According to rSCAN, TiW2NbSi4 [Pmm2] (remark: doubtful: it includes the strain energy of another functional's geometry) has an E_f of -0.20 eV per atom.

At the PET-OMAD-S (machine-learned potential) level, molybdenum monoboride [I41/amd] ((110) biaxial strain, ε = -2.4%) shows an energy relative to the unstrained structure of 24.23 meV atom⁻¹ and an avg. in-plane stress (+ = tension) of -16.87 GPa.

At the DFT-PBE level, ScNi2Si2 [I4/mmm] shows a density of states N(E) averaged over approximately EF ± 0.2 eV of 0.681 states/eV per atom.

According to DFT-PBE, V2MoP12 [C2/c] has a volume per atom of 15.6 Å^3/atom.